First-principles data

Crystal  Case  Theory  Remark  Estimated asymptotic outward kinetic energy of F for an initial recoil energy of 5.525 eV [eV]  Estimated asymptotic outward kinetic energy of F for an initial recoil energy of 7.684 eV [eV]
F-modified W(110) (7.1 F nm⁻² added to the bare surface)  recoil ejection of F from the surface, T = 0 K, cell area A = 0.85 nm², outward recoil ⊥ surface, outermost F bound to 2 substrate W atoms  r2SCAN molecular dynamics  not checked against measurements  0.18  2.35